Co4PtNi (No. 25) / GGA-PBEsol / lowest zone-center optical phonon frequency (negative if imaginary) 89.90 cm^-1
HfV2O6 (No. 12) / GGA-PBEsol / lowest zone-center optical phonon frequency (negative if imaginary) 88.89 cm^-1
Ca2Pd3Sb2 (C2/m) / PET-MAD-S 1.6 (machine-learned potential) / lowest zone-center optical phonon frequency (negative if imaginary) 66.60 cm^-1
Li2SrAsH (No. 63) / SG4 / lowest zone-center optical phonon frequency (negative if imaginary) 65.48 cm^-1 / direction-averaged optical dielectric constant 7.672 / n_avg (long-wavelength limit, mean over directions) 2.770